First-principles data

According to MACE-MPA-0 (machine-learned potential), MnPtSe2S2 [P2/m] (remark: not the ground state; doubtful: it includes the strain energy of another functional's geometry) has a ΔH_mix relative to MnPtSe4 (P2/m) and MnPtS4 (P2/m) of 4.811 meV atom⁻¹.